Compound & Symmetry & System & Functional & Remark & Result & observed \\
\hline
chalcopyrite CuGaS$_{2}$ & - & Hg$_\text{Cu}$ center, 1 in 8 & PBEsol & doubtful & ΔE$_{sub}$ 2.01 eV & - \\
rock-salt ZnO & Fm-3m & (001) surface, 13.0 Å film & PBE+D3 & - & VBM depth below vacuum 5.20 eV & ZnO (P63mc): ionisation energy 7.82 eV (photothreshold) \\
Pt2SSe2Te & P3m1 & - & PBE+D3(BJ) & - & lattice parameter along the a axis 3.801 Å; c-axis lattice parameter 9.619 Å; theoretical density 9.763 g/cc; mean NN distance 2.533 Å; mean interlayer d-spacing 9.619 Å & - \\
hexagonal Be$_{3}$La$_{2}$As$_{4}$ & P$\bar{6}$m2, hexagonal & - & PET-MAD-S 1.6 (machine-learned potential) & - & cell volume per atom 24.2 Å³ per atom & - \\
tetragonal Cu$_{2}$GaBS$_{4}$(100) surface & I$\bar{4}$, tetragonal & 12.7 Å film & PBE & - & VBM depth below vacuum 5.47 eV & - \\
Ti2AgZn & P4/mmm & (110) surface, 8.0 Å film & MACE-MPA-0 (machine-learned potential) & - & specific surface energy 1.45 J/m² & - \\
cubic LiAg$_{3}$ & Pm$\bar{3}$m, cubic & - & r²SCAN & - & cell volume per atom 16.5 Å³ per atom & - \\
monoclinic SnSSe & C2/m, monoclinic & nanosheet, 1 layer & MACE-MPA-0+D3(BJ) (machine-learned potential) & - & cleavage energy E$_{cl}$ 0.38 J/m² & - \\
trigonal TaNbN & P31m, trigonal & As$_\text{N}$ center (site 1 of 2), 1 in 9 & MACE-MPA-0 (machine-learned potential) & - & ΔE$_{sub}$ 4.22 eV & - \\
orthorhombic HfGeO$_{4}$ & Cmmm, orthorhombic & V$_\text{Ge}^{0}$ center, 48-atom cell, from the pure elements & AM05 & doubtful: it includes the strain energy of another functional's geometry & E$_{f}$ 10.60 eV & - \\
monoclinic SnPtTe$_{4}$(100) surface & C2/m, monoclinic & 16.4 Å film & r²SCAN & - & electronic DOS in a window of about ±0.2 eV centered on the Fermi energy 0.348 states/eV per atom & - \\
ZrCuSiP & P4/nmm & neutral Si vacancy, 32-atom cell, from the pure elements & PBEsol & - & E$_{f}$ 2.11 eV & - \\
trigonal Si$_{2}$CGe & P3m1, trigonal & Li$_\text{i}^{0}$ center, 32-atom cell, from the pure elements & PBE & - & E$_{f}$ 0.84 eV & - \\
TiAl & Pmmm & (110) surface, 4.7 Å film & PBEsol & - & electronic DOS in a window of about ±0.2 eV centered on the Fermi energy 1.333 states/eV per atom & - \\
rhombohedral Sc$_{2}$InGaO$_{6}$ & R3, rhombohedral & - & r²SCAN & - & conduction-band effective mass 0.41 m0 & - \\
monoclinic BiSbTe$_{3}$ & C2/m, monoclinic & nanosheet, 1 layer & PBE+D3(BJ) & - & cleavage energy E$_{cl}$ 0.45 J/m² & - \\
rhombohedral Zr$_{3}$Ge$_{3}$N$_{8}$ & R3, rhombohedral & V$_\text{N}^{0}$ center (next to 1 Ge and 2 Zr), 28-atom cell, from the pure elements & LDA & doubtful: it includes the strain energy of another functional's geometry & E$_{f}$ 3.26 eV & - \\
karrooite (MgTi2O5) & Cmcm & (001) surface, 5.0 Å film & PBE & - & VBM depth below vacuum 5.99 eV & - \\
rhombohedral Si$_{5}$GeN$_{8}$ & R$\bar{3}$m, rhombohedral & - & PBE+D2 & doubtful: it includes the strain energy of another functional's geometry & enthalpy of mixing ΔH$_{mix}$ from the Fd$\bar{3}$m end members Ge$_{3}$N$_{4}$ and Si$_{3}$N$_{4}$ 38.85 meV per atom & - \\
monoclinic HgZnSe$_{2}$O$_{8}$ & Pm, monoclinic & - & PW91 & - & cell volume per atom 13.5 Å³ per atom & - \\
hexagonal SbVS$_{4}$ & P$\bar{6}$m2, hexagonal & Ti$_\text{V}$ center, 1 in 4 & LDA & - & electronic DOS in a window of about ±0.4 eV centered on the Fermi energy 0.553 states/eV per atom; spin polarization near the Fermi level -4.58 % & - \\
monoclinic Ta$_{4}$CN & P2$_{1}$/m, monoclinic & - & PBEsol & - & formation energy from the elements -0.81 eV atom⁻¹ & - \\
orthorhombic CaMg$_{3}$F$_{8}$ & Immm, orthorhombic & - & PBE & - & max. Γ phonon freq. (computed cell) 491.7 cm⁻¹; enthalpy of mixing ΔH$_{mix}$ from the P42/mnm end members MgF$_{2}$ and CaF$_{2}$ 28.15 meV per atom & - \\
In4GaAlP6 & Pm & - & PET-OMat-S (machine-learned potential) & - & isotropic shear modulus μ (Hill approximation) 35.17 GPa; Young's modulus E in the Hill approximation 89.27 GPa; max. Γ phonon freq. (computed cell) 399.0 cm⁻¹; enthalpy of mixing ΔH$_{mix}$ from the Pm end members Ga$_{5}$AlP$_{6}$ and In$_{5}$AlP$_{6}$ 9.257 meV per atom; Poisson's ratio (Voigt–Reuss–Hill average) 0.269; calculated Vickers hardness (empirical relation) 5.310 GPa & - \\
monoclinic BiSb(010) surface & P2$_{1}$/m, monoclinic & 13.4 Å film & PBE & - & work function φ 4.06 eV & - \\
orthorhombic AgSi$_{4}$(100) surface & Fmmm, orthorhombic & 4.9 Å film & vdW-DF-cx & - & work function φ 4.58 eV & - \\
antifluorite Li2S & Fm-3m & Cl substituting for S, 12.5% Cl & WC & doubtful & net spin magnetic moment per cell 0.248 Bohr magnetons; largest atomic spin magnetic moment 0.004 Bohr magnetons & - \\
tetragonal SrCo$_{2}$As$_{2}$(101) surface & I4/mmm, tetragonal & 7.4 Å film & PBE & - & work function φ 3.96 eV & - \\
orthorhombic YbH$_{2}$(110) surface & Pnma, orthorhombic & 5.9 Å film & HSE06 & 4f levels left out & computed E$_{gap}$ 3.72 eV & - \\
orthorhombic TiVO$_{4}$(100) surface & Pmn2$_{1}$, orthorhombic & 5.6 Å film & PBE+U & - & largest atomic spin magnetic moment 0.976 Bohr magnetons & - \\
monoclinic In$_{3}$Sn$_{2}$ & C2/m, monoclinic & - & PBE & - & cell volume per atom 27.7 Å³ per atom & - \\
In2Sb2Te3Se3 & - & sheet & PBE & doubtful & electron affinity χ 4.81 eV & - \\